First-principles data

In$_{3}$Al$_{2}$P$_{4}$Sb (Imm2)
functional: HLE16
computed smallest direct gap: 0.915 eV